Computed values

| Compound | Space group | System | Theory | Nearest-neighbour Mn–N distance, charge state +4 [Å] | Nearest-neighbour Mn–N distance, charge state +2 [Å] | Nearest-neighbour Mn–N distance, charge state 0 [Å] |
|---|---|---|---|---|---|---|
| monoclinic ordered In₀.₁₂₅Al₀.₈₇₅N | No. 8 | Mnᵢ, atomically ordered alloy | r²SCAN | 1.80 | 1.94 | 1.89 |